Calculated properties

Task: estimate the PET-OMat-S (machine-learned potential) result for ZrTi$_5$N$_6$ [No. 123].
Answer: formation energy -1.75 eV/atom

Q: What does TPSS give for ZrNbZn$_6$ [No. 123]?
A: The formation energy is -0.22 eV/atom.